Computed values

Calculations on a Ga atom (bonded to 4 O; 3.62 Å from the defect) at an O vacancy holding one H (charge -1; as H on metal; the missing O was bonded to 2 In, 1 Ga and 1 Zn; nearest metals Zn at 1.8 Å, Ga at 1.9 Å, In at 2.0 Å, In at 2.6 Å and In at 3.8 Å) in amorphous InGaZnO4 of low density (5.24 g/cm³) with HSE06 on r²SCAN geometries (remark: such values missed their lab check; a learned potential made the glass; it may ionize in a larger cell; metals trap two of the electrons, and in HSE06 such forms are almost never as stable as charge +1) yield a ⁷¹Ga quadrupole coupling constant (C_Q) of 33.5 MHz.
Calculations on a Ga atom (bonded to 5 O; to 4 O without the defect; 3.09 Å from the defect) at an O vacancy (charge +2; the missing O was bonded to 3 Ga; nearest metals Ga at 1.9 Å, Ga at 2.1 Å, Ga at 2.3 Å, Ga at 3.0 Å and Ga at 3.1 Å) in amorphous Ga2O3 with LAK on r²SCAN geometries (remark: such values missed their lab check; a learned potential made the glass; includes a lasting rearrangement of the glass; the sign means little, as η is near 1) yield a ⁷¹Ga quadrupole coupling constant (C_Q) of -13.2 MHz.